Cu (Fm-3m), Ni-P pair (Ni on Cu's site and P on Cu's site), 108-site supercell, 4.39 Å apart, on lattice sites 4.37 Å apart, sharing 2 host neighbours by r²SCAN -> magnetic moment on the Ni atom 0.00 μB, magnetic moment on the P atom 0.00 μB